rhombohedral ZnGeAs2 (R3m) / HSE06 (remark: doubtful: it includes the strain energy of another functional's geometry) / ΔE (vs. I-42d phase): 82.26 meV/atom